Formula	Symmetry	System	Method	Result
AlGa3O6	Cm	-1% uniaxial strain along [001]	DFT (PBE)	electron effective mass m* 0.26 m₀
TiMoSi4	F222	-1% uniaxial strain along [100]	DFT-LDA	DOS near EF (about ±0.2 eV) 0.358 states/eV per atom